DFT results

monoclinic K2TeBr6 by r2SCAN and r2SCAN+rVV10 -> largest ω_LO among the polar modes 223 1/cm
KH7C3O3 (C2/m) by r2SCAN and r2SCAN+rVV10 -> largest ω_LO among the polar modes 2956 1/cm
Ca2NCl (R-3m) by r²SCAN -> largest ω_LO among the polar modes 519 1/cm
Cu3Sr2O4Br2 (I4/mmm) by PBEsol+U -> largest ω_LO among the polar modes 625 1/cm